{"formula": "non-crystalline HfO2 with 6.7 surface OH groups per square nanometer", "case": "reaction C6H15Si* + H2O → C6H16OSi + H* at a full inhibitor layer of butyl(dimethylamino)dimethylsilane (bound by SiMe2(nBu)(NMe2) + H* → SiC6H15* + C2H7N; 2.5 per nm²), in-plane cell area 1.19 nm², pressure of the gas 10 Pa", "xc": "transition-state theory on ωB97M-V//r2SCAN+rVV10", "remark": "r2SCAN+rVV10 missed its lab check on layers' densities and losses; one patch of a glass that a learned potential made; the saddle may be that of another motion; with estimated vibrations", "log10 of the rate constant of the reaction from the adsorbed state in s⁻¹ (250 °C)": 1.7}